## interstitial B atom in the vicinity of the SiO₂/Si₃N₄ interface, 1.1 Å into the amorphous Si3N4 from interface 2, bonded to 1 N + 2 O at charge +3, bonded to 1 N + 1 O + 1 Si at charge -1
hybrid DFT (HSE06) results
remark: one site in one model; a metastable level; includes a wider rearrangement of the stack; not converged with the cell's size; this method missed its lab check
(0/-1) charge transition level above the VBM of amorphous Si₃N₄: 1.05 eV
CTL (0/-1) depth below the a-Si₃N₄ CBM: 3.40 eV
(0/-1) charge transition level above the VBM of amorphous SiO₂: 3.38 eV
CTL (0/-1) depth below the a-SiO₂ CBM: 4.09 eV

## H_i near the a-Al₂O₃/a-Si₃N₄ interface, site in a-Al₂O₃ at 0.5 Å from interface no. 2, bound to 1 O in the +1 state and to 2 Al in the -1 state
HISS results
remark: one site in one model; a metastable level in HSE06; the H stays a proton, with its electrons on the stack's own atoms; its depth differs with its charge; the same calculation in HSE06 missed its lab check
(+1/0) charge transition level above the VBM of amorphous Si₃N₄: 2.96 eV
(0/-1) charge transition level above the VBM of amorphous Si₃N₄: 1.59 eV